First-principles data

chlorine adatom on a free-standing trigonal-prismatic (2H) WSe2 monolayer; r2SCAN+rVV10 (remark: such values missed their lab check); transition level above valence band (+1/0): -0.26 eV; transition level below conduction band (+1/0): 1.96 eV; transition level relative to the vacuum level (+1/0): -5.61 eV; transition level above valence band (0/-1): 0.62 eV; transition level below conduction band (0/-1): 1.08 eV; transition level relative to the vacuum level (0/-1): -4.72 eV
substitutional defect In_Te in an unsupported 2H-MoTe2 sheet one monolayer thick; rev-vdW-DF2 (remark: such values missed their lab check); transition level above valence band (+1/0): 0.36 eV; transition level below conduction band (+1/0): 0.75 eV; transition level relative to the vacuum level (+1/0): -4.72 eV; transition level above valence band (0/-1): 0.59 eV; transition level below conduction band (0/-1): 0.52 eV; transition level relative to the vacuum level (0/-1): -4.49 eV
cubic boron nitride, Ru replacing B; G0W0 from r2SCAN + r2SCAN relaxation energies (remark: less sure for a partly filled d or f shell; the host's gap may be too narrow; not converged with the cell's size; not checked against measurements); transition level above valence band (+1/0): 3.75 eV
4H-carborundum, native Si interstitial, in its lowest form at each charge; r2SCAN (remark: not checked against measurements); transition level above valence band (+2/0): 1.91 eV; pressure coefficient of the transition level's height above the valence band (+2/0): 11 meV/GPa; pressure coefficient of the transition level's depth below the conduction band (+2/0): -9 meV/GPa
one excess Al atom in amorphous Si-rich silicon nitride (SiN) hydrogenated to 13 at.% H, mean over cells' lowest sites; HSE06 on r2SCAN geometries (remark: not checked against measurements; the glass is a bond-switching model; a charge between them is left out, as it didn't stay on the guest); transition level above valence band (+3/+1): 0.09 eV
α-As2Te3 (space group C2/m), interstitial Zn; DD-RSH-CAM (remark: a lower state may be missing; spin-orbit coupling matters here, and is left out; this method missed its lab check); transition level above valence band (+2/0): 0.31 eV; transition level below conduction band (+2/0): 0.30 eV
ordered Sc0.125Al0.875N (space group Cm, no. 8), Ru replacing Al, an ordered alloy, on the 2a site with 4 N neighbours at a mean 1.91 Å; HSE06 (remark: less sure for a partly filled d or f shell; the host's gap may be too narrow); transition level above valence band (-1/-2): 3.93 eV; transition level below conduction band (-1/-2): 1.45 eV
sinoite (disilicon dinitride oxide), F–O defect pair (F_{O}–O_{N}), in its lowest form at each charge; DD-r2SCAN (remark: not checked against measurements); transition level above valence band (0/-2): 6.43 eV; pressure coefficient of the transition level's height above the valence band (0/-2): 26 meV/GPa; pressure coefficient of the transition level's depth below the conduction band (0/-2): 38 meV/GPa
m-hafnium dioxide, Ir replacing Hf, net spin 1 μB at charge 0 and 0 μB at charge -1; HISS (remark: this method missed its lab check); transition level above valence band (0/-1): 3.11 eV; transition level below conduction band (0/-1): 3.47 eV
cubic diamond (carbon), W at a substitutional site; DD-RSH-CAM (remark: spin-orbit coupling matters here, and is left out; less sure for a partly filled d or f shell); transition level above valence band (+2/+1): 0.57 eV; transition level below conduction band (+2/+1): 4.98 eV; transition level above valence band (+1/0): 1.34 eV; transition level below conduction band (+1/0): 4.22 eV
amorphous InGaZnO4 (quenching rate = 3 K/ps) with one O atom replaced by N, at an O site originally bonded to Zn at 1.99 Å, In at 2.03 Å, In at 2.05 Å; HSE06 (remark: a learned potential made the glass; not checked against measurements, and a related check on crystals missed; one site in one model); transition level above valence band (+1/-1): 1.75 eV
gallium(III) arsenide, Re replacing Ga, net spin 1 μB at charge +1 and 0 μB at charge 0; DD-r2SCAN; transition level above valence band (+1/0): 0.30 eV; transition level below conduction band (+1/0): 1.04 eV
zinc telluride, Si replacing Te; HSE06 (remark: spin-orbit coupling matters here, and is left out); transition level above valence band (0/-1): 0.45 eV; transition level below conduction band (0/-1): 1.87 eV; transition level above valence band (-1/-2): 1.13 eV; transition level below conduction band (-1/-2): 1.19 eV
hexagonal lanthanum(III) oxide (space group P-3m1, no. 164), Bi replacing La, in its lowest form at each charge; r2SCAN (remark: not checked against measurements); transition level above valence band (+2/0): 0.67 eV; pressure coefficient of the transition level's height above the valence band (+2/0): -16 meV/GPa; pressure coefficient of the transition level's depth below the conduction band (+2/0): 18 meV/GPa
nitrogen incorporated in place of oxygen in an amorphous oxide of In, Ga and Zn in the atomic ratio 2:2:1, at an O site originally bonded to Ga at 1.85 Å, Ga at 1.86 Å, In at 2.25 Å; r2SCAN (remark: a learned potential made the glass; not checked against measurements, and a related check on crystals missed; one site in one model); transition level above valence band (+1/-1): 0.62 eV
cubic boron monophosphide, interstitial C atom; G0W0 from r2SCAN + r2SCAN relaxation energies (remark: a lower state may be missing; not converged with the cell's size; not checked against measurements); transition level above valence band (+1/0): 1.18 eV; transition level above valence band (0/-1): 1.78 eV
β-trisilicon tetranitride, interstitial Mn atom; DD-RSH-CAM (remark: a lower state may be missing; less sure for a partly filled d or f shell; this method missed its lab check); transition level above valence band (+2/+1): 4.33 eV; transition level below conduction band (+2/+1): 2.55 eV; transition level above valence band (+1/-2): 5.68 eV; transition level below conduction band (+1/-2): 1.20 eV
C-type yttrium(III) oxide, Si replacing Y, on the 24d site with 6 O neighbours at a mean 2.28 Å; DD-RSH-CAM (remark: the host's gap may be too wide; this method missed its lab check); transition level above valence band (+1/0): 5.99 eV; transition level below conduction band (+1/0): 1.09 eV
aluminium nitride, aluminum–nitrogen divacancy (V_{Al}–V_{N}), in its lowest form at each charge; HSE06 (remark: not checked against measurements); transition level above valence band (-1/-2): 2.49 eV; pressure coefficient of the transition level's height above the valence band (-1/-2): -17 meV/GPa; pressure coefficient of the transition level's depth below the conduction band (-1/-2): 61 meV/GPa
a vacancy of Se in free-standing monolayer SnSe (puckered); r2SCAN+rVV10 + SOC (remark: an unsure charge correction; such values missed their lab check); transition level above valence band (+2/+1): 0.15 eV; transition level below conduction band (+2/+1): 1.15 eV; transition level relative to the vacuum level (+2/+1): -4.49 eV; transition level above valence band (0/-2): 0.99 eV; transition level below conduction band (0/-2): 0.31 eV; transition level relative to the vacuum level (0/-2): -3.66 eV
tetragonal zirconium oxide, interstitial Ta atom; DD-RSH-CAM (remark: a lower state may be missing; spin-orbit coupling matters here, and is left out; less sure for a partly filled d or f shell; this method missed its lab check); transition level above valence band (+3/+1): 4.45 eV; transition level below conduction band (+3/+1): 2.22 eV
MgO (space group Fm-3m), Pd on Mg's site; DD-RSH-CAM (remark: less sure for a partly filled d or f shell; the host's gap may be too wide); transition level above valence band (-1/-2): 7.50 eV; transition level below conduction band (-1/-2): 1.02 eV
ordered In0.125Al0.875N (space group Cm, no. 8), Sb replacing Al, an ordered alloy, on the 2a site with 4 N neighbours at a mean 1.91 Å; G0W0 from r2SCAN + r2SCAN relaxation energies (remark: a charge may not be stable; the host's gap may be too narrow; not converged with the cell's size; not checked against measurements); transition level above valence band (0/-1): 4.75 eV
ordered Hf0.5Zr0.5O2 (space group P-1, no. 2), Si replacing O, an ordered alloy, on the 2i site with 1 Hf + 2 Zr + 1 O neighbours at a mean 2.20 Å; DD-RSH-CAM; transition level above valence band (+4/+2): 4.07 eV; transition level below conduction band (+4/+2): 2.45 eV; transition level above valence band (+2/0): 5.08 eV; transition level below conduction band (+2/0): 1.43 eV; transition level above valence band (0/-2): 5.40 eV; transition level below conduction band (0/-2): 1.11 eV